Calculated properties

formula  symmetry  theory  net magnetic moment μ [Bohr magnetons per atom]
ZrZn3  #194  DFT-LDA  0.00